First-principles data

compound; theory; log₁₀(ρ_c in Ω·cm²)
phosphorus impurity replacing the silicon atom at site 1 (surrounded by 4 Si) in atomic layer 2 of sample 3 of an amorphous Ti0.50(Si,Ge)0.50 contact to Si0.5Ge0.5; a tunnelling model on HSE06 + SOC; -9.10
B for Si in plane 3 (site 1, with 4 Si as neighbours) at a contact of amorphous Ti0.50Si0.50 on Si, wide sample 1; a tunnelling model on HSE06 (VASP, unrelaxed); -8.41